Simulation summary

Calculations on a neutral Si vacancy in Ru2Si (Pnma) (Si-rich) with r²SCAN (remark: ends as Ru on Si's site beside a vacancy of Ru) yield a defect formation energy of 3.17 eV.